HSE06-D3(BJ)//r2SCAN+rVV10 gives dicobalt hexacarbonyl tert-butylacetylene adsorbed on a full inhibitor layer of (dimethylamino)trimethylsilane (bound by SiMe3(NMe2) + H* → SiC3H9* + C2H7N; 0.7 per nm²) on methylated a-SiO2 (SiOCH model) with 2.8 Si-CH3 and 1.4 OH per nm² (simulation cell cross-section 1.45 nm²) (remark: not checked against measurements; one patch of a glass that a learned potential made; the slab may have a lower form) a molecular E_ads, negative for exothermic adsorption of -0.84 eV.
rev-vdW-DF2//r2SCAN+rVV10 predicts that tricarbonyl(trimethylenemethane)ruthenium adsorbed on a full inhibitor layer of 1-octanethiol (bound by OctSH → C8H17S* + ½ H2; 5.6 per nm²) on clean TiN(100) (simulation cell cross-section 1.78 nm²) (remark: not checked against measurements) has a molecular E_ads, negative for exothermic adsorption of -0.25 eV.
r2SCAN+rVV10 predicts that tris(methylcyclopentadienyl)yttrium adsorbed on a full inhibitor layer of (dimethylamino)trimethylsilane (bound by SiMe3(NMe2) → SiC5H14N* + ½ H2; 2.0 per nm²) on clean W(110) surface (simulation cell cross-section 1.48 nm²) (remark: not checked against measurements) has a molecular E_ads, negative for exothermic adsorption of -0.77 eV.
rev-vdW-DF2//r2SCAN+rVV10 predicts that tetrakis(dimethylamido)hafnium adsorbed on a full inhibitor layer of HCOOH (bound by HCOOH + OH* → CHO2* + H2O; 6.7 per nm²), less one molecule per cell, on amorphous HfO2 surface with an OH density of 6.7 nm⁻² (simulation cell cross-section 1.19 nm²) (remark: not checked against measurements; one patch of a glass that a learned potential made) has a molecular E_ads, negative for exothermic adsorption of -1.04 eV.
r2SCAN+rVV10 predicts that tetrakis(dimethylamido)hafnium adsorbed on a full inhibitor layer of butyltrihydroxysilane (bound by Si(nBu)(OH)3 → SiC4H11O3* + ½ H2; 5.4 per nm²) on clean Cu(111) surface (simulation cell cross-section 1.48 nm²) (remark: not checked against measurements; the reference layer relaxed to a lower form) has a molecular E_ads, negative for exothermic adsorption of -0.55 eV.
rev-vdW-DF2//r2SCAN+rVV10 gives RuO4 adsorbed on a full inhibitor layer of butyltrihydroxysilane (bound by Si(nBu)(OH)3 → SiC4H11O3* + ½ H2; 5.1 per nm²) on clean Ru(0001) surface (simulation cell cross-section 1.57 nm²) (remark: not checked against measurements; the adsorbed precursor is ionized, so this holds only at about one per cell) a molecular E_ads, negative for exothermic adsorption of -0.75 eV.